1. GaLiSi2O6 clinopyroxene (C2/c): r2SCAN formation energy -2.7 eV/atom
2. Ti3GaTl9O12 (P1): r2SCAN net magnetic moment 0.0 μB/atom
3. orthorhombic perovskite VScO3: r²SCAN+U formation energy -3.2 eV/atom
4. La2AcBC2N (Cmcm), (100) surface: r2SCAN work function 2.0 eV